Simulation summary

crystal	symmetry	case	functional	share of polar phonons in the pure crystal's scattering of electrons at 600 K [%]	electrons' deformation potential [eV]	electronic permittivity, as AMSET was given it
2H-SnS2	P-3m1	temperature: 600, carriers: electrons, doping: 20	r²SCAN	88	2.3	6.7